Task: estimate the r²SCAN+rVV10 result for a surface Ti atom (bonded to 5 O, and to N of the adsorbate; 0.7 Å below the adsorbate-free surface's top heavy atom) beside intact adsorbed benzotriazole on TiO2(101) (anatase, clean surface) (adsorbed at an areal density of 0.86/nm²).
Answer: min. Ti-O bond distance 1.82 Å, distance from Ti to its farthest bonded O neighbor 2.06 Å and length of the Ti-N bond to the adsorbed species 2.28 Å